First-principles data

h-BN in P63/mmc, -2% uniaxial strain along [1-100] / non-SCC DFTB+LJ (tight binding) / computed band gap: 3.42 eV [measured: unstrained BN (hexagonal, P63/mmc): band gap 5.96 eV]
zinc niobium selenide ZnNb2Se6 in P4_2/mnm, at 2 GPa / GGA-PBE / volume: 23.2 Å³/atom
HfSeTe, 2D sheet / GGA-PBE / mean in-plane Young's modulus of the sheet: 53.25 N/m
NiCuAl2 intermetallic in P2/m / GGA-PBE (remark: doubtful: it includes the strain energy of another functional's geometry) / formation energy: -0.26 eV/atom